When the (110) surface of zinc-blende GaP in F-43m (3.9 Å film) is calculated with GGA-PBEsol, the surface energy is 0.70 J/m². As measured, it has a surface energy of 1.9 J/m² (zinc-blende, (110) face).
We ran GGA-PBEsol on SiSn in #160 and found that its lattice constant a is 4.222 Å and its lattice constant c is 52.12 Å.